Calculated properties

Q: What does BLYP give for TiMnIrSn (F-43m)?
A: The formation energy per atom is -0.24 eV/atom.

Task: estimate the PET-OMat-S (machine-learned potential) result for Br4Na2Zn (Cmmm).
Answer: formation energy per atom -1.37 eV/atom

Task: estimate the HSE06 result for Al2Nb5Ti (P-4m2).
Answer: formation energy per atom -0.23 eV/atom

Task: estimate the SOGGA result for Ti3MoSi4 (Pmmm).
Answer: formation energy per atom -0.58 eV/atom

Q: What does r2SCAN give for FeHHf (Pmma)?
A: The formation energy per atom is -0.25 eV/atom.

Q: What does RPA@PBEsol give for MoCu2B4 (Immm) (remark: doubtful: it includes the strain energy of another functional's geometry)?
A: The formation energy per atom is 0.06 eV/atom.

Task: estimate the SCAN result for Li2CuCl3 (I4/mmm).
Answer: formation energy per atom -1.53 eV/atom

Q: What does PBEsol give for BePPbSb (Cc)?
A: The formation energy per atom is 0.08 eV/atom.